Q: What does hybrid DFT (HSE06) give for the (001) surface of Hg₃BeS₄ [I-42m, tetragonal] (terminated by a half layer of Hg, with 2 S beneath, from the bulk band edges)?
A: The VBM depth below vacuum is 6.0 eV.

Q: What does DFT (r2SCAN) give for the (010) surface of CaGa2S4 [Fddd] (ending in S over 2 Ca, from the bulk band edges)?
A: The VBM depth below vacuum is 5.8 eV.

Task: estimate the hybrid DFT (HSE06) result for the (0001) surface of Mg₃BiSb [P3m1, trigonal] (terminated by a half layer of Mg, with Bi beneath, from the bulk band edges).
Answer: VBM depth below vacuum 3.8 eV

Task: estimate the r2SCAN+U result for the (011) surface of Ag₂NiGaF₇ [Imma, orthorhombic] (terminated by F (out of 3 F), with F, 2 F, AgNi₂Ga, 2 F, F, 3 F and F beneath, from the bulk band edges).
Answer: VBM depth below vacuum 7.6 eV

Q: What does DFT (r2SCAN) give for the (11-20) surface of Mg3Ga2S6 [R3] (ending in MgS2 over 2 Mg, from the bulk band edges)?
A: The VBM depth below vacuum is 6.1 eV.

Q: What does DFT (r2SCAN) give for the (010) surface of ZnBeS₂ [Pna2₁, orthorhombic] (S-terminated, with ZnBe beneath, from the bulk band edges)?
A: The VBM depth below vacuum is 6.5 eV.

Q: What does DFT (r2SCAN) give for the (010) surface of NaLiCO₃ [P1, triclinic] (Li-terminated, with 2 Li beneath, from the bulk band edges)?
A: The VBM depth below vacuum is 5.9 eV.

Task: estimate the DFT (r2SCAN) result for the (001) surface of GdNbO4 [I41/a] (ending in 2 O over GdNb, from the bulk band edges).
Answer: VBM depth below vacuum 7.6 eV

Q: What does hybrid DFT (HSE06) give for the (11-20) surface of Ag₃AsSe₃ [R3c, rhombohedral] (Ag-terminated, with AgSe beneath, from the bulk band edges)?
A: The VBM depth below vacuum is 5.1 eV.

Q: What does r2SCAN+U give for the (001) surface of SrCo(AsO₄)(OH) [P2₁2₁2₁, orthorhombic] (CoH-terminated, with 3 O beneath, from the bulk band edges)?
A: The VBM depth below vacuum is 5.4 eV.

Q: What does hybrid DFT (HSE06) give for the (110) surface of ordered In₁.₇₅Ga₀.₂₅O₃ [C2/c, monoclinic] (In-terminated, with 3 O beneath, from the bulk band edges)?
A: The VBM depth below vacuum is 7.4 eV.

Q: What does hybrid DFT (HSE06) give for the (001) surface of DyAsTe [Pnma, orthorhombic] (Dy-terminated, with Te beneath, from the bulk band edges) (remark: 4f levels left out)?
A: The VBM depth below vacuum is 4.5 eV.

Q: What does DFT (r2SCAN) give for the (100) surface of BaY₂O₄ [Pnma, orthorhombic] (terminated by a half layer of Ba, with O beneath, from the bulk band edges)?
A: The VBM depth below vacuum is 3.4 eV.

Q: What does hybrid DFT (HSE06) give for the (100) surface of PdSiS3 [C2/m] (ending in S over S and Pd, from the bulk band edges)?
A: The VBM depth below vacuum is 6.7 eV.

Task: estimate the DFT (r2SCAN) result for the (110) surface of Ta₂Pt₃S₈ [Pbam, orthorhombic] (Pt-terminated, with S, S and Ta beneath, from the bulk band edges).
Answer: VBM depth below vacuum 5.6 eV

Task: estimate the hybrid DFT (HSE06) result for the (100) surface of Mg₂TaN₃ [C2/c, monoclinic] (MgN-terminated, with TaN beneath, from the bulk band edges).
Answer: VBM depth below vacuum 4.4 eV

Task: estimate the hybrid DFT (HSE06) result for the (001) surface of stannite-type Cu₂FeGeSe₄ (terminated by a half layer of Cu, with 2 Se beneath, from the bulk band edges).
Answer: VBM depth below vacuum 5.4 eV

Q: What does r2SCAN+rVV10 give for the (101) surface of Cu2GaAlTe4 [I-42m] (ending in half a plane of Ga over Te, from the bulk band edges)?
A: The VBM depth below vacuum is 5.1 eV.

Task: estimate the hybrid DFT (HSE06) result for the (001) surface of V₃O₆(AsO₄) [P-4m2, tetragonal] (terminated by 5 O, with V beneath, from the bulk band edges).
Answer: VBM depth below vacuum 8.7 eV

Task: estimate the hybrid DFT (HSE06) result for the (100) surface of titanite-type CaAlSiO₄F (O-terminated, with O and CaAlSiF beneath, from the bulk band edges).
Answer: VBM depth below vacuum 8.2 eV

Task: estimate the hybrid DFT (HSE06) result for the (10-12) surface of SrMg₅P₄ [P-3m1, trigonal] (Mg-terminated, with Mg and P beneath, from the bulk band edges).
Answer: VBM depth below vacuum 4.0 eV

Task: estimate the r2SCAN+rVV10 result for the (101) surface of Rb5GeP3 [Pnma] (ending in RbP over 2 Rb, from the bulk band edges).
Answer: VBM depth below vacuum 2.6 eV

Q: What does hybrid DFT (HSE06) give for the (010) surface of CdSb2 [Pna21] (ending in Cd over Sb and Sb, from the bulk band edges)?
A: The VBM depth below vacuum is 4.5 eV.

Task: estimate the hybrid DFT (HSE06) result for the (100) surface of olivine-type Mg₂SiS₄ (Mg-terminated, with 2 S beneath, from the bulk band edges).
Answer: VBM depth below vacuum 7.6 eV